Simulation summary

crystal  symmetry  system  theory  remark  a_iso(⁹¹Zr) [MHz]
ordered Hf0.5Zr0.5O2  No. 7  point defect Si_Hf, polar orthorhombic phase, Hf and Zr in alternate (001) planes, charge -1, spin 1/2, about C1 symmetry, nucleus: Zr with 7 O at 2.09 to 2.29 Å, 3.34 Å from the atom with the most spin  hybrid DFT (HSE06)  the isotropic part is numerically unsure by about 3 MHz; the isotropic part lacks core polarization  -6.37
monoclinic ZrO2  P21/c  interstitial C, charge +3, spin 1/2, about C1 symmetry, nucleus: Zr with 7 O at 2.02 to 2.37 Å, 4.56 Å from the atom with the most spin  DD-PBE0 on HSE06 geometries  this charge is never the stable one; the isotropic part is numerically unsure by about 3 MHz; the isotropic part lacks core polarization  -7.81